Simulation summary

Crystal; System; Method; Result
4H-silicon carbide; substitutional vanadium impurity at the Si site adjacent to a substitutional P impurity at the C site, 4H polytype, charge +1, spin 1/2, on the quasi-cubic site of C and the quasi-cubic site of Si, about Cs symmetry, nucleus: Si with 4 C at 1.86 to 1.89 Å, 3.22 Å from the atom with the most spin, mean of 2 alike; HSE06 hybrid DFT; "atomic spin population (Voronoi partitioning) 0.004 electrons; PAW-sphere s spin population of the atom 0.001 electrons; integrated p spin density inside the atomic PAW sphere 0.002 electrons"
pristine palladium (111) substrate; "surface Pd atom (bonded to 9 Pd, and to N of the adsorbate; 0.1 Å above the adsorbate-free surface's top heavy atom) beside intact adsorbed pyridine, surface coverage 0.95 nm⁻²"; r2SCAN on r2SCAN+rVV10 geometries; "ground-state Bader charge of Pd 0.14 e; Bader atomic charge q(Pd) in the core-hole final state, hole charge counted 0.29 e"